Simulation summary

Within SCAN+rVV10, the (100) Th₂NSbO surface (space group I4̄m2) (thickness t = 12.0 Å) (remark: doubtful: it includes the strain energy of another functional's geometry) is found to have a surface energy of 1.6 J m-2. Within PBEsol, the (110) Rh₅Pd surface (space group P4/mmm) (thickness t = 3.8 Å) is found to have a surface energy of 2.7 J m-2. the (110) CoNiCu surface (space group P4mm) (thickness t = 6.9 Å) was studied in MACE-MPA-0 (machine-learned potential), where its surface energy equals 2.0 J m-2. Within r2SCAN, the (110) CoNi₂Zn surface (space group P4/mmm) (thickness t = 3.6 Å) is found to have a surface energy of 2.0 J m-2. Within MS-B86bl, the (101) surface of HfCuGe2 (space group P4/nmm) (6.9 Å film) (remark: doubtful: it includes the strain energy of another functional's geometry) is found to have a surface energy of 1.7 J m-2. the (100) GdCu₂Ge₂ surface (space group I4/mmm) (thickness t = 8.1 Å) was studied in PBEsol, where its surface energy equals 1.6 J m-2. Within PBEsol, the (100) BaIr₂Sn₂ surface (space group I4/mmm) (thickness t = 6.7 Å) is found to have a surface energy of 1.1 J m-2. Within MACE-MPA-0 (machine-learned potential), the (001) Co₄Ni₅ surface (space group I4/mmm) (thickness t = 3.5 Å) is found to have a surface energy of 2.3 J m-2. Within EAM (force field), the (112̄0) Cu₇Al surface (space group R3̄m) (thickness t = 6.4 Å) is found to have a surface energy of 1.6 J m-2. the (100) ordered In₀.₅Al₀.₅As₀.₅Sb₀.₅ surface (space group Pmn2₁) (thickness t = 15.1 Å) was studied in PBEsol, where its surface energy equals 0.5 J m-2. the (100) YIrSi₃ surface (space group I4mm) (thickness t = 4.2 Å) was studied in PBEsol, where its surface energy equals 1.5 J m-2. the (101) TaSn₂ surface (space group I4/mcm) (thickness t = 10.8 Å) was studied in HSE06 (remark: doubtful: it includes the strain energy of another functional's geometry), where its surface energy equals 1.1 J m-2. Within EAM (force field), the (001) Cu₄Al surface (space group P2₁/m) (thickness t = 12.7 Å) is found to have a surface energy of 1.5 J m-2. the (112̄0) RhNiSi₄ surface (space group R3̄m) (thickness t = 7.8 Å) was studied in OFR2 (remark: doubtful: it includes the strain energy of another functional's geometry), where its surface energy equals 1.4 J m-2. Within PBEsol, the (11-20) surface of CaNbO3 (space group R3c) (5.6 Å film) is found to have a surface energy of 1.3 J m-2. the (100) Ni₂AuZn surface (space group Pmmn) (thickness t = 6.4 Å) was studied in PBEsol, where its surface energy equals 1.6 J m-2. Within PET-OMat-S (machine-learned potential), the (010) surface of SnGe3Se3Te (space group Cm) (8.1 Å film) is found to have a surface energy of 0.2 J m-2. Within rev-vdW-DF2, the (100) BaGa₃Al surface (space group I4mm) (thickness t = 11.4 Å) (remark: doubtful: it includes the strain energy of another functional's geometry) is found to have a surface energy of 0.8 J m-2. Within PBEsol, the (110) BaIn₃Bi₂ surface (space group C2/m) (thickness t = 5.3 Å) is found to have a surface energy of 0.4 J m-2. the (100) cristobalite-type germanium(IV) oxide surface (space group P4₁2₁2) (thickness t = 5.0 Å) was studied in PBEsol, where its surface energy equals 0.5 J m-2. Within r2SCAN, the (11-20) surface of CsY2TlSe4 (space group P-6m2) (8.3 Å film) is found to have a surface energy of 0.5 J m-2. The (001) surface of HfCrP (space group Pnma) (11.2 Å film) was studied in PBEsol, where its surface energy equals 2.4 J m-2. Within PBEsol, the (100) aluminium antimonide surface (space group P4₂/mnm) (thickness t = 11.2 Å) is found to have a surface energy of 0.4 J m-2. Within r2SCAN+rVV10, the (100) surface of Pb2Sn2S3Te (space group P-1) (13.8 Å film) (remark: doubtful: the cells may differ in a second way, such as a distortion that only some of them made, so their differences needn't come from the stated change) is found to have a surface energy of 0.4 J m-2.